Calculated properties

At the DFT-r2SCAN level, an O atom (bonded to 1 Ga and 2 Zn; 2.82 Å from the defect) at interstitial H (charge -1; as H on metal; nearest metals In at 1.8 Å, Zn at 2.0 Å, Ga at 2.9 Å, Ga at 3.0 Å and Ga at 3.2 Å) in amorphous InGaZnO4 (remark: not checked against measurements; a learned potential made the glass; usually not the lowest form at this charge; includes a lasting rearrangement of the glass; without the cell's charged background, about 0.2 eV higher per unit of positive charge; with the core hole its sign may differ) shows a ΔEB(O 1s, initial state) with respect to the pristine-film O average of -0.86 eV and an initial-state O 1s core-level binding energy shift relative to the same atom in the defect-free structure of -0.17 eV.